With DFT (r2SCAN), we obtain for neutral v_{As} (4-fold site) in Al3B3P4As2 (Cm, no. 8) (pure-element reservoirs, 48-atom supercell) a formation energy E_f of 1.4 eV.
With BEEF-vdW, we obtain for neutral v_{Sc} in Sc3Pd2NiSn3 (P-62m, no. 189) (pure-element reservoirs, 27-atom supercell) (remark: doubtful: it includes the strain energy of another functional's geometry) a formation energy E_f of 2.3 eV.
With DFT (r2SCAN), we obtain for neutral v_{W} (next to 9 Al and 3 Cu) in W2AgCuAl8 (P312, no. 149) (pure-element reservoirs, 36-atom supercell) a formation energy E_f of 1.3 eV.
With hybrid DFT (HSE06), we obtain for a neutral Ta vacancy in TaNbRu6 (I4/mmm) (32-atom cell, from the pure elements) (remark: doubtful: it includes the strain energy of another functional's geometry) a formation energy E_f of 5.3 eV.
With DFT (r2SCAN), we obtain for neutral Hg_{Zn} (site 2 of 4) in HgZn4S2Te3 (Cm, no. 8) (pure-element reservoirs, 30-atom supercell) a formation energy E_f of 1.1 eV.
With DFT (r2SCAN), we obtain for neutral v_{Al} in Zr6AlO (R-3, no. 148) (pure-element reservoirs, 32-atom supercell) a formation energy E_f of 4.0 eV.
Calculations on a neutral Ta vacancy in LaTaN2O (Pmc21) (40-atom cell, from the pure elements) with PET-OMat-S (machine-learned potential) yield a formation energy E_f of 12.3 eV.
With BLYP, we obtain for neutral Os_{i} in Sr2OsH6 (Fm-3m, no. 225) (pure-element reservoirs, 72-atom supercell) (remark: doubtful: it includes the strain energy of another functional's geometry) a formation energy E_f of 4.2 eV.
With hybrid DFT (HSE06), we obtain for a neutral Al-on-Mg antisite in MgPtAl5 (P4/mmm) (28-atom cell, from the pure elements) (remark: doubtful: it includes the strain energy of another functional's geometry) a formation energy E_f of 0.4 eV.
Calculations on a neutral Hf-on-Nb antisite in Hf2NbAg (P4/mmm) (32-atom cell, from the pure elements) with DFT (PBEsol) yield a formation energy E_f of 0.3 eV.
Calculations on neutral S_{Pt} (next to 3 S, 1 Se and 2 Te) in Pt2S2SeTe (Cm, no. 8) (pure-element reservoirs, 36-atom supercell) with rVV10 yield a formation energy E_f of 1.8 eV.
Calculations on a neutral Rb-on-Fr antisite in FrRbSb3 (Fmmm) (30-atom cell, from the pure elements) with DFT (PBEsol) (remark: doubtful: it relaxed to a cell whose proportions differ from the given one's by over 8%) yield a formation energy E_f of 0.0 eV.